At the HSE06 level, ErCsSe4 (P4/nbm) (uniaxial strain ∥ [001]: +1.6%) (remark: not the ground state) shows a net magnetic moment μ of 0.50 Bohr magnetons per atom.